Computed values

Crystal  Space group  lab value  Theory  Theoretical band gap [eV]
cubic aluminum nitride  F-43m  band gap 5.34 eV (zinc blende, indirect)  QSGW  6.40
chalcopyrite MgSnAs2  -  -  HSE06+D3  1.47
FeTi16Sn3O40  P1  -  HSEsol  1.97
filled skutterudite CaRu4As12  -  -  DFT-HSE06  0.00